First-principles data

## AuSb (space group R-3m)
GAM results
density of states N(E) averaged over approximately EF ± 0.4 eV: 0.470 states/eV per atom

## Hf3VCN3 (space group Amm2), neutral N vacancy (next to 4 Hf and 2 V), 32-atom cell
r2SCAN meta-GGA results
density of states N(E) averaged over approximately EF ± 0.4 eV: 0.267 states/eV per atom
DOS spin polarization near EF: 10.49 %
net spin magnetisation per cell: 6.216 μ_B
maximum site-projected spin moment: 1.556 μ_B

## Cu3Au5 (space group P4/mmm), Ag_{Cu} (site 1 of 2), 8.33% Ag
rev-vdW-DF2 results
density of states N(E) averaged over approximately EF ± 0.4 eV: 0.293 states/eV per atom

## Zr2Hf2S5Te3, 2D sheet
HISS results
density of states N(E) averaged over approximately EF ± 0.4 eV: 0.079 states/eV per atom

## NiPt3Se8 (space group R-3m), Cl_{Se} (next to 3 Pt), 1 in 32
r2SCAN meta-GGA results
density of states N(E) averaged over approximately EF ± 0.4 eV: 0.249 states/eV per atom

## InCoF6 (space group R-3), neutral In interstitial, 32-atom cell
OFR2 results
remark: doubtful: the cells may differ in a second way, such as a distortion that only some of them made, so their differences needn't come from the stated change
density of states N(E) averaged over approximately EF ± 0.4 eV: 0.240 states/eV per atom

## La4As2SbBi (space group P2/m), neutral V_{La} (next to 3 As, 1 Bi and 2 Sb), 32-atom cell
HSE06 hybrid DFT results
density of states N(E) averaged over approximately EF ± 0.4 eV: 0.156 states/eV per atom

## MnSr2O3F (space group P4/nmm)
r2SCAN+SOC results
remark: not the ground state
density of states N(E) averaged over approximately EF ± 0.4 eV: 0.139 states/eV per atom
maximum site-projected spin moment: 3.611 μ_B
magnitude of the largest atomic orbital magnetic moment: 0.022 μ_B

## Pt8LaBaB2 (space group P6/mmm), neutral V_{Pt} (6-fold site), 36-atom cell
BEEF-vdW results
density of states N(E) averaged over approximately EF ± 0.4 eV: 0.374 states/eV per atom

## FeCo4Pd3 (space group Pm)
r2SCAN meta-GGA results
density of states N(E) averaged over approximately EF ± 0.4 eV: 0.818 states/eV per atom
DOS spin polarization near EF: -68.13 %
maximum site-projected spin moment: 3.157 μ_B

## α-magnesium silver antimonide, Te_{Sb}, 1 in 8
DFT (PBEsol) results
density of states N(E) averaged over approximately EF ± 0.4 eV: 0.166 states/eV per atom

## Ge3SiC2 (space group P1)
EV93 results
density of states N(E) averaged over approximately EF ± 0.4 eV: 0.067 states/eV per atom